According to r2SCAN, Ru2IrNi2Al5 (#99) (uniaxial strain ε = -1.5% along [100]) has a volume of 12.6 Å³/atom. According to PET-MAD-S 1.6 (machine-learned potential), CaIr2As2 (I4/mmm) (on the lattice of SrIr2As2) has a lowest optical phonon at the zone centre (negative if imaginary) of 82.69 cm⁻¹. According to r2SCAN, ZrTi3Mo6Cr2 (#160) has an energy of formation of 0.02 eV/atom. At the PBEsol level, Ca2RhNiGe2 (#115) shows an energy of formation of -0.64 eV/atom.